formula & symmetry & theory & result \\
\hline
Sn1 Te1 & Cmcm, no. 63 & r²SCAN+rVV10 & mean Bader basin volume (Sn) 26.3 Å³; mean Bader basin volume (Te) 37.0 Å³ \\
Al1 Cr1 Ru1 Ti1 & F$\bar{4}$3m, no. 216 & DFT (r2SCAN) & volume 14.2 Å³/atom \\
Co4 Cr1 Ga3 & P4/mmm, no. 123 & DFT (r2SCAN) & electrons per atom (filled shells, Cr 3d) 5.1; band centre from the Fermi level (filled shells, Cr 3d) -2.00 eV; electrons per atom (filled shells, Co 3d) 7.9; band centre from the Fermi level (filled shells, Co 3d) -1.90 eV; electrons per atom (filled shells, Ga 4s) 1.1; band centre from the Fermi level (filled shells, Ga 4s) -7.69 eV \\
Al2 La1 Pd5 & I4/mmm, no. 139 & DFT (r2SCAN) & nearest neighbours (Pd–Al) 2.56 Å; nearest neighbours (La–Pd) 2.96 Å \\